First-principles data

crystal  symmetry  system  theory  remark  result
C  Fd-3m  under a constant hydrostatic tension of 2 GPa, in shear on (111) along [11-2], other stresses relaxed, stress and strain counted from the hydrostatic state  r²SCAN  -  lowest phonon frequency (over a small supercell's wavevectors without the translations, negative if imaginary, at 28% shear strain) 16.02 THz
the aqueous conversion of [Co(CH5N)(H2O)5]²⁺ (octahedral, quartet, ligand bound by 1 amine N) to [Co(CH5N)(H2O)4]²⁺ (trigonal bipyramidal, quartet, ligand bound by 1 amine N)  -  balanced by liquid water; ligand, in any protonation state: methylamine  PBE0-D3(BJ)/SMD//B3LYP-D4 with no outer waters  not checked against measurements  standard Gibbs energy change at 25 °C 17.9 kJ/mol
interstitial hydrogen in amorphous indium zinc oxide (In:Zn = 1:3)  -  153-atom supercell, sample 2  HSE06 (relaxed in HSE06)  a learned potential made the glass; not checked against measurements; the RPA puts such levels lower in energy  transition level below conduction band (+1/-1, between each charge's most stable site, counting only the hydride at -1) -1.21 eV; transition level below conduction band (+1/-1, between each charge's most stable site) -0.94 eV
the reaction Rh(C2H4)* → Rh* + C2H4* on Si-terminated MnP-type RhSi(011) (axes b < a < c)  -  -  rev-vdW-DF2  -  Rh-C distance in the transition state (breaking bond) 3.89 Å; magnitude of the transition state's imaginary frequency (rigid slab) 36 cm-1; net Bader charge on the adsorbate in the transition state -1.35 e; zero-point correction to the forward barrier -0.05 eV
gaseous GaMe(OMe)2  -  name: dimethoxo(methyl)gallium  ωB97X-D3(BJ)  -  Ga-C distance (center to ligand) 1.944 Å; shortest Ga-O distance (center to ligand) 1.777 Å; longest Ga-O distance (center to ligand) 1.790 Å; smallest C-Ga-O angle 123 degrees; largest C-Ga-O angle 125 degrees; O-Ga-O angle 112 degrees
dissociation of adsorbed Mo(CH3C(O)CHC(CH2)O) into Mo* and CH3C(O)CHC(CH2)O* on Mo(111)  -  -  rev-vdW-DF2  this method missed its lab check; the barrier may be far too high, as the path may not begin at the reactant's lowest pose  activation barrier from the adsorbed reactant 0.41 eV
copper (Cu)  Fm-3m  substitutional vanadium  PBEsol  -  local magnetic moment of the V defect atom along the cell's 1.43 μB
SiBr2Cl2 adsorbed on the (110) facet of tetragonal-phase MoSi2 terminated by molybdenum and silicon  -  -  r²SCAN+rVV10//rev-vdW-DF2  the same calculation in rev-vdW-DF2 missed its lab check  adsorption energy (negative if bound) -2.10 eV; formation energy (against HCl(g), SiH4(g), HBr(g) and H2(g)) -5.32 eV
InGaZnO4 quenched into the amorphous state at 270 K ps⁻¹  -  O atom (bonded to 2 Ga; 2.90 Å from the defect) at an O vacancy holding one H (charge +1; as H on metal; the missing O was bonded to 2 In and 1 Zn; nearest metals Zn at 1.9 Å, In at 2.1 Å, In at 2.3 Å, Ga at 3.2 Å and Ga at 3.3 Å)  LAK on r²SCAN geometries  such values missed their lab check; a learned potential made the glass  quadrupole coupling C_Q of ¹⁷O 4.38 MHz
cyclo[CCCCHCH] adsorbed on Al-terminated RuAl(100)  -  -  rev-vdW-DF2  -  shortest bond from adsorbate C to surface Al 1.92 Å; shortest bond from adsorbate C to surface Ru 2.51 Å; longest C-C bond length within the adsorbate 1.47 Å; C-H bond length within the adsorbate 1.09 Å
Pca2₁ Hf0.5Zr0.5O2 with 6.25% Ge on the cation sites  -  epitaxial constraint: polar phase (001), biaxial strain +1%, orientation of lowest energy for this phase, 1 SQS, Hf15Zr15Ge2O64  HSE06 on r²SCAN+rVV10 geometries  not checked against measurements  energy relative to the polar Pca21 film -4.0 meV per formula unit
reaction Ni(CH2CHCH)* → Ni* + CH2CHCH* on Al/Ni-terminated NiAl(110) precovered with 6.4 Al(CH3) per nm²  -  surface cell area 0.94 nm²  rev-vdW-DF2  this method missed its lab check on clean surfaces' barriers; the barrier may be far too high, as the path may not begin at the reactant's lowest pose; the saddle has no imaginary mode on a rigid slab; the barrier may be too low, as DFT didn't follow the whole path  energy of the transition state less that on the clean surface, both relative to the gas 0.67 eV
Si(OH)(NH2)2(OSiH3) + H2O → Si(OH)2(NH2)2 + SiH3(OH) (in water)  -  undissociated species, c = 1 mol/L, pure H2O as implicit solvent only  ωB97M-V/SMD//B3LYP-D4  checked against only a few measurements  Gibbs energy of reaction at 25 °C 6.2 kJ/mol; electronic energy of reaction 20.0 kJ/mol
clean monoclinic HfO2(-111) surface  -  etch step F2(g) → F (on 1 Hf) + F (on 2 Hf) (F2 breaking its F-F bond), 1.31 nm² surface cell  r²SCAN+rVV10  other bonds change too  zero-point correction to the reaction energy (from the separated reactants to the product) 0.04 eV
diamond cubic silicon  -  substitutional thallium (Tl(Si)), charge 0, spin 1/2, about C3v symmetry, nucleus: Si with 4 Si at 2.35 to 2.36 Å, 7.89 Å from the atom with the most spin, mean of 3 alike  PBEsol on HSE06 geometries  probably depends on the cell's size; the isotropic part lacks core polarization  isotropic ²⁹Si hyperfine coupling a -2.06 MHz; axial ²⁹Si hyperfine coupling b (A∥ = a + 2b) -1.42 MHz
wurtzite AlN co-doped with Ca (16.7% of cation sites) and Zr (16.7% of cation sites)  -  (0001)-oriented film at -2% biaxial strain, single Al32Ca8Zr8N48 special quasirandom structure  r²SCAN+rVV10  not checked against measurements  static permittivity perpendicular to c (at fixed strain) 10.17; static permittivity along c (at fixed strain) 12.36
cubic gallium arsenide  -  substitutional carbon on the arsenic site (C(As)), in the q = -1 charge state  r²SCAN  -  Bader charge of Ga (mean over 4 atoms 2.0 Å from the defect's centre) 0.82 e; Bader charge of As (mean over 12 atoms 3.9 Å from the defect's centre) -0.68 e
post-reaction complex for the gas-phase ligand metathesis WF6 + Zn(C2H5)2 → W(C2H5)F5 + Zn(C2H5)F  -  multiplicity: singlet  ωB97X-D3(BJ)  -  entropy at 298 K and 1 bar relative to the separated reactants -165.5 J/(mol K); F-Zn distance (shorter additional bond between the two reactants) 2.05 Å; F-Zn Mayer bond order (shorter additional bond between the two reactants) 0.30; F-Zn distance (longer additional bond between the two reactants) 2.26 Å; F-Zn Mayer bond order (longer additional bond between the two reactants) 0.17; total Hirshfeld charge on the first reactant's atoms -0.32 e
amorphous In-Ga-Zn oxide (In:Ga:Zn = 1:1:2)  -  O atom (bonded to 1 Ga and 2 Zn; 2.70 Å from the defect) at an O vacancy (charge 0; the missing O was bonded to 1 In and 2 Zn; nearest metals In at 1.8 Å, Zn at 1.8 Å, Zn at 2.2 Å, Zn at 2.8 Å and In at 3.4 Å)  LAK on r²SCAN geometries  such values missed their lab check; a learned potential made the glass  quadrupole coupling C_Q of ¹⁷O 4.04 MHz
self-trapped holes (a peroxide at charge +2) in amorphous In-Ga-Zn oxide (In:Ga:Zn = 2:1:1)  -  on atoms within a few Å of an O site at the top of the valence band, originally bonded to Zn at 1.92 Å, Zn at 1.98 Å, Zn at 2.09 Å, In at 2.13 Å, Fermi level at the conduction band minimum, against the perfect film  DD-PBE0  a learned potential made the glass; not checked against measurements, and a related check on crystals missed; one site in one model  formation energy (charge +2) 3.78 eV
tetragonal P42/nmc ZrO2 with La substituting 6.25% of the cation sites and charge-compensating vacancies on 1.56% of the O sites  -  epitaxial constraint: polar phase (111), biaxial strain -2%, orientation of lowest energy for this phase, 1 SQS, Zr30La2O63  LDA  not checked against measurements  shortest edge of the pseudocubic cell 5.053 Å; middle edge of the pseudocubic cell 5.059 Å; longest edge of the pseudocubic cell 5.134 Å
wurtzite zinc oxide  -  substitutional lead on the zinc site (Pb(Zn)), charge +2, atom: Zn with 4 O at 1.93 to 2.07 Å, 3.3 Å from the defect  r²SCAN ΔSCF  such values missed their lab check, which had only other elements  core-level Zn 2p binding-energy shift (relative to the perfect crystal) 0.96 eV; initial-state part of the Zn 2p shift (relative to the perfect crystal) 1.05 eV; final-state (screening) part of the Zn 2p shift (relative to the perfect crystal) -0.09 eV
substitutional W on the Ta site in amorphous Ta36Si14N50  -  averaged over the different sites  PBEsol on r²SCAN geometries  not checked against measurements; a learned potential made the glass; only 1 site gave a value; sites were chosen for an easy hop of the host's atom  barrier to hop into a neighbouring Ta vacancy 1.59 eV
Hf(NMe2)4 adsorbed on bare β-Si3N4(0001)  -  adsorbed without dissociation, 0.67/nm²  RPA+rSE@PBEsol//r²SCAN+rVV10  not checked against measurements; partly dissociated, with a bond stretched by over 18%; the surface is metastable, as it has a lower form  adsorption energy (negative if bound) -8.83 eV
tetragonal (P42/nmc) HfO2 with Y on 12.5% of the cation sites and Nb on 12.5% of the cation sites  -  stress-free, one quasi-random Hf24Y4Nb4O64 cell  LDA  the same calculation in r2SCAN+rVV10 missed its lab check  mean static permittivity (at fixed strain) 35.4; lowest principal static permittivity (at fixed strain) 24.1; middle principal static permittivity (at fixed strain) 38.3; highest principal static permittivity (at fixed strain) 43.8
non-crystalline Ta2O5  -  one N2 molecule, at the saddle point of the hop through one cell's limiting aperture, a ring window of 5 Ta and 5 O atoms, centered 1.86 Å from the closest atom of the undeformed glass, nearest contact N–O 2.59 Å  r²SCAN+rVV10  a learned potential made the glass  Bader charge of the molecule -0.07 e; bond length in the molecule 1.114 Å; largest displacement of an atom of the glass 0.74 Å; strain energy of the glass 0.49 eV
gaseous MnMe2  -  name: dimethylmanganese  binary-encounter-Bethe (BEB) theory on Hartree-Fock orbitals with an ωB97M-V threshold  not checked against measurements; its ionization threshold is unsure; Hartree-Fock's electronic state may differ from DFT's  total electron-impact ionization cross section at 70 eV 9.81 Å²; total electron-impact ionization cross section at 100 eV 9.53 Å²; total electron-impact ionization cross section at 200 eV 7.65 Å²; total electron-impact ionization cross section at 500 eV 4.60 Å²; total electron-impact ionization cross section at 1000 eV 2.83 Å²
gaseous TeHPh  -  name: hydrido(phenyl)tellurium  ωB97M-V//ωB97X-D3(BJ)  not checked against measurements; the ion is at best metastable  adiabatic electron affinity -0.13 eV; anion vertical detachment energy 0.63 eV
niobium disilicide (NbSi2)  P6222  oxygen atoms inserted at random interstitial positions, 5.8 defects per 100 lattice sites, static lattice, directionally averaged  r²SCAN + Kubo-Greenwood on PBEsol geometries  not checked against measurements  residual resistivity 207 μΩ cm; residual resistivity per defect concentration 36 μΩ cm per % of sites
Ti-terminated rock-salt TiN(111) / C54 TiSi2(001) junction  -  bottom first and top last, 7:3 matched surface cells, strain ε_max = 2.3%, close-packed directions offset by 18° from each crystal to the one above, unit cell with a shortest and c longest  r²SCAN  an idealized interface  interlayer spacing (between the lower TiN and the upper TiSi2) 2.27 Å; shortest N-Si distance (between the lower TiN and the upper TiSi2) 3.31 Å; shortest N-Ti distance (between the lower TiN and the upper TiSi2) 3.61 Å; shortest Ti-Si distance (between the lower TiN and the upper TiSi2) 2.46 Å; shortest Ti-Ti distance (between the lower TiN and the upper TiSi2) 2.67 Å
the reaction SiH2N(C(CH3)(NCH(CH3)2))(CH(CH3)2)* → SiHN(C(CH3)(NCH(CH3)2))(CH(CH3)2)* + H* on Co/Si-terminated CoSi(100)  -  -  harmonic transition-state theory on rev-vdW-DF2  this method missed its lab check on barriers  log10 of the forward rate constant in s⁻¹ (200 °C) 10.7; log10 of the forward rate constant in s⁻¹ (300 °C) 11.1; log10 of the forward rate constant in s⁻¹ (400 °C) 11.4; log10 of the backward rate constant in s⁻¹ (300 °C, per site at unit coverages) 12.3
the gas-phase dissociative ionization e⁻ + PhNO2 → Ph + NO2⁺ + 2 e⁻  -  parent molecule: nitrobenzene  ωB97M-V//ωB97X-D3(BJ)  -  thermochemical threshold energy at 0 K 12.82 eV